With r2SCAN, we obtain for Mg₂Sb in P4/nmm a ⟨ε2^inter⟩ (800–2500 nm) of 14. Calculations on Y3MgIn2 in Cmmm with r2SCAN yield an elastic tensor component C11 of 115 GPa, an elastic tensor component C12 of 6.4 GPa, an elastic tensor component C13 of 52.6 GPa, an elastic tensor component C22 of 118 GPa, an elastic tensor component C23 of 45.8 GPa and an elastic tensor component C33 of 74.4 GPa. With r2SCAN+U, we obtain for Cu3Mn(SeO3)4 in P-1 an opposite-spin valence band edge below the VBM of 1.04 eV and an onset of opposite-spin states above the bottom of the conduction band of 2.72 eV. Calculations on Cs₃Tb₂TmS₆ in C2/m with r2SCAN+rVV10 yield a Tm–S nearest-neighbor distance of 2.73 Å, a Tb–S nearest-neighbor distance of 2.77 Å and a Cs–S nearest-neighbor distance of 3.44 Å. With r2SCAN+rVV10, we obtain for TaSe in R-3m a ρλ along the worst axis of 260 ×10⁻¹⁶ Ω m². Calculations on K3Al2P3 in P21/m with r2SCAN with spin–orbit coupling yield a spin splitting of the valence band of 0.00 meV, a valence-band spin-splitting coefficient α of 0.00 eV Å, a SOC-induced conduction-band spin splitting of 0.00 meV and a coefficient α of the linear-in-k spin splitting in the conduction band of 0.00 eV Å. Calculations on Cs₃MgSn₂Cl₉ in P3̄m1 with r2SCAN+rVV10 shifted to the HSE06 gap yield a photon energy hν at the 1 per micron onset of direct absorption of 3.17 eV, a calculated absorption edge offset above Eg of 0.04 eV, a photon energy hν at the 10 per micron onset of direct absorption of 3.54 eV, an α at 589 nm (direct transitions only) of 0.00 per μm and an ideal solar conversion efficiency of a 0.5 micron thick PV cell without phonon-assisted absorption of 2.9 %. Calculations on LaPd₂O₄ in I4₁/a with r2SCAN yield an electric field gradient Vzz at La of 2.36 ×10²¹ V/m², an EFG asymmetry parameter η at the La site of 0.00, a La quadrupolar coupling constant CQ (absolute value) of 11.7 MHz, a highest-frequency La NQR line of 2.52 MHz, an electric field gradient Vzz at O of -8.80 ×10²¹ V/m² and an EFG asymmetry parameter η at the O site of 0.75. Calculations on Os₂Al₃ in I4/mmm with r2SCAN yield an ε1 at 633 nm of 10 and an imaginary relative permittivity (2nk) at 633 nm of 10. With r2SCAN+rVV10, we obtain for C₁₆H₁₂N₃O₄Re in P1̄ an electric field gradient Vzz at Re of -10.9 ×10²¹ V/m², an EFG asymmetry parameter η at the Re site of 0.59, a Re quadrupolar coupling constant CQ (absolute value) of 513 MHz and a highest-frequency Re NQR line of 145 MHz. With r2SCAN, we obtain for Zr4CrZn3 in P4/mmm a Fermi-level DOS projected onto Zr 4d orbitals (per eV per Zr atom) of 0.62, a Fermi-level DOS projected onto Cr 3d orbitals (per eV per Cr atom) of 0.93 and a Fermi-level DOS projected onto Zn 3d orbitals (per eV per Zn atom) of 0.008. With r2SCAN, we obtain for TiNbAuZn in Pmmm an Au–Zn nearest-neighbor distance of 2.81 Å and a Ti–Nb nearest-neighbor distance of 2.81 Å.